DFT results

Within rev-vdW-DF2, AlH<sub>2</sub>(acac) on IrAl(110) terminated by both Al and Ir (acac: acetylacetonate) (remark: a bond is so stretched that an adsorbate may be little more than its pieces) is found to have an adsorbate Al–H bond length of 1.98 angstrom.